Calculated properties

We ran r2SCAN+rVV10 on the reaction Cl* + H* → HCl(g) (recombinative desorption) at two neighbouring rebonded atoms at a step's foot (Si-Cl and Si-H) on otherwise H-passivated Si(001)-2×1 surface with rebonded SB steps (A = 4.73 nm² per surface cell) (remark: not checked against measurements) and found that its reaction energy (to the separated products) is 3.18 eV.

We ran RPBE//r2SCAN+rVV10 on the reaction WF6 → WF5* + F* (dissociative adsorption) on unpassivated Nb(110) surface (A = 1.23 nm² per surface cell) (remark: not checked against measurements) and found that its reaction energy (from the separated reactants to the product, at the best site found) is -2.33 eV.

When CH₂CH* → CH₂* + CH* on the Al/Cu-terminated η2-CuAl(001) surface, indexed with b < c < a is calculated with rev-vdW-DF2 (remark: not checked against measurements), the reaction energy (each species adsorbed separately) is 0.04 eV.

We ran rev-vdW-DF2 on the step from cyclo[CCHCHCHCHCH]* and O* (initial state) to cyclo[CCCHCHCHCH]* and OH* (final state) on the Ir(100) facet (remark: not checked against measurements) and found that its reaction energy (each species adsorbed separately) is -0.32 eV.